Simulation summary

| formula | case | method | remark | result |
|---|---|---|---|---|
| the bcc Mo(110) / 3 atomic planes of N-terminated rock-salt TiN(111) / hcp Ru(0001) junction | listed from the bottom up, matched at 14:12:15 surface cells, strained by up to 3.8%, each crystal's close-packed rows turned from the last one's by 0° then 19° | PBEsol + Landauer transport | the same calculation in r2SCAN missed its lab check on sharp joins of pure metals; an idealized interface | specific resistance 2.85 fΩ m²; mean electron reflection probability (incident from the lower Mo) 77.4 %; mean electron reflection probability (incident from the upper Ru) 83.2 %; Landauer conductance per area 0.2812 ×10¹⁵ S/m² |
| the fcc Cu(111) / 7 atomic planes of N-terminated rock-salt TiN(111) / fcc Cu(111) junction | listed from the bottom up, matched at 13:9:13 surface cells, strained by up to 1%, each crystal's close-packed rows turned from the last one's by 14° then 14°, the two leads twinned | LAK + Landauer transport | the same calculation in r2SCAN missed its lab check on sharp joins of pure metals; an idealized interface | specific resistance 2.89 fΩ m²; mean electron reflection probability 76.3 %; Landauer conductance per area 0.2637 ×10¹⁵ S/m² |
| Σ89 (850)[001] symmetric tilt grain boundary in fcc Al | - | LAK + Landauer transport | the same calculation in r2SCAN missed its lab check | specific resistance 0.426 fΩ m²; mean electron reflection probability 36.7 %; Landauer conductance per area 0.8628 ×10¹⁵ S/m² |
| [12̄10](202̄1) symmetric tilt GB (tilt axis, then GB plane) in hcp Ti | - | LDA + Landauer transport | the same calculation in r2SCAN missed its lab check; the boundary changed form in its last relaxation; its magnetic state is unsure | specific resistance 1.82 fΩ m²; mean electron reflection probability 53.7 %; Landauer conductance per area 0.2942 ×10¹⁵ S/m² |
| CsCl-structure NiAl(110) / 11-plane Ta-terminated rock-salt TaN(111) / CsCl-structure NiAl(110) | stack listed bottom to top, 8:11:8 surface unit cells, maximum strain 2.4%, twist between close-packed rows of successive crystals 8° then 8° | LAK + Landauer transport | the same calculation in r2SCAN missed its lab check on sharp joins of pure metals; an idealized interface; a layer is distorted or partly rebuilt; a lower structure may exist | specific resistance 3.14 fΩ m²; mean electron reflection probability 76.3 %; Landauer conductance per area 0.2433 ×10¹⁵ S/m² |
| CsCl-type NiAl(110) / CsCl-type IrAl(110) junction | layers bottom-up, max. strain 2.3%, close-packed directions parallel | LAK + Landauer transport | the same calculation in r2SCAN missed its lab check on sharp joins of pure metals; an idealized interface | specific resistance 4.69 fΩ m²; mean electron reflection probability (incident from the lower NiAl) 85.4 %; mean electron reflection probability (incident from the upper IrAl) 52.2 %; Landauer conductance per area 0.1465 ×10¹⁵ S/m² |
| the (113) twin boundary in MnP-type NiSi | - | LAK + Landauer transport | the same calculation in r2SCAN missed its lab check on pure metals' clean boundaries | specific resistance 2.21 fΩ m²; mean electron reflection probability 55.4 %; Landauer conductance per area 0.2513 ×10¹⁵ S/m² |
| the fcc Ir(111) / CsCl-type NiAl(110) junction | listed from the bottom up, matched at 13:7 surface cells, strained by up to 1.4%, close-packed rows parallel | PBEsol + SOC + Landauer transport | the same calculation in r2SCAN missed its lab check on sharp joins of pure metals; an idealized interface | specific resistance 0.752 fΩ m²; mean electron reflection probability (incident from the lower Ir) 64.0 %; mean electron reflection probability (incident from the upper NiAl) 35.6 %; Landauer conductance per area 0.6621 ×10¹⁵ S/m² |
| the Σ3 (44-5)/(-2-27)[1-10] asymmetric tilt grain boundary in CsCl-type IrAl | - | PBEsol + Landauer transport | the same calculation in r2SCAN missed its lab check on pure metals' clean boundaries; may not be converged | specific resistance 9.13 fΩ m²; mean electron reflection probability (incident from the (44-5) grain) 74.7 %; mean electron reflection probability (incident from the (-2-27) grain) 75.2 %; Landauer conductance per area 0.08216 ×10¹⁵ S/m² |
| Si-terminated fluorite NiSi2(111) / C11b WSi2(110) junction | bottom-up layer order, 4:3 surface-cell ratio, up to 1.6% applied strain, close-packed rows parallel | LAK + Landauer transport | the same calculation in r2SCAN missed its lab check on sharp joins of pure metals; an idealized interface; sensitive to the cell, as the crystal has few channels | specific resistance 6.69 fΩ m²; mean electron reflection probability (incident from the lower NiSi2) 83.2 %; mean electron reflection probability (incident from the upper WSi2) 33.3 %; Landauer conductance per area 0.08709 ×10¹⁵ S/m² |
| 12.7 Cl atoms per nm² between two CsCl-type RuAl(110) crystals | bottom-to-top order, close-packed directions parallel | PBEsol + Landauer transport | the same calculation in r2SCAN missed its lab check on sharp joins of pure metals; an idealized interface; tunneling, so only an order of magnitude | specific resistance 98.2 fΩ m²; mean electron reflection probability 99.3 %; Landauer conductance per area 0.01011 ×10¹⁵ S/m² |
| Σ11 (332)[1-10] symmetric tilt grain boundary in bcc Ta | - | r²SCAN + Landauer transport | this method missed its lab check; may not be converged | specific resistance 0.740 fΩ m²; mean electron reflection probability 56.0 %; Landauer conductance per area 0.7560 ×10¹⁵ S/m² |
| the fcc Cu(111) / C54 TiSi2(001) junction | listed from the bottom up, matched at 13:4 surface cells, strained by up to 2.4%, each crystal's close-packed rows turned from the last one's by 15°, with a the shortest axis and c the longest | PBEsol + Landauer transport | the same calculation in r2SCAN missed its lab check on sharp joins of pure metals; an idealized interface | specific resistance 1.87 fΩ m²; mean electron reflection probability (incident from the lower Cu) 72.2 %; mean electron reflection probability (incident from the upper TiSi2) 43.3 %; Landauer conductance per area 0.3084 ×10¹⁵ S/m² |
| the Σ83 (735)[11-2] symmetric tilt grain boundary in rock-salt HfN | - | PBEsol + Landauer transport | the same calculation in r2SCAN missed its lab check on pure metals' clean boundaries | specific resistance 2.08 fΩ m²; mean electron reflection probability 70.9 %; Landauer conductance per area 0.3415 ×10¹⁵ S/m² |
| bcc Mo(110) / 7.1 N atoms per nm² / bcc W(110) junction | layers bottom-up, max. strain 0.3%, close-packed directions parallel | r²SCAN + Landauer transport | this method missed its lab check on sharp joins of pure metals; an idealized interface | specific resistance 1.06 fΩ m²; mean electron reflection probability (incident from the lower Mo) 59.0 %; mean electron reflection probability (incident from the upper W) 41.3 %; Landauer conductance per area 0.4736 ×10¹⁵ S/m² |
| metal-to-metal interface of fcc Ir(111) with an interfacial O dose of 6.9 × 10¹⁴ at/cm² | from bottom to top, no twist between close-packed directions, aligned leads | PBEsol + Landauer transport | the same calculation in r2SCAN missed its lab check on sharp joins of pure metals; an idealized interface | specific resistance 0.336 fΩ m²; mean electron reflection probability 38.9 %; Landauer conductance per area 1.158 ×10¹⁵ S/m² |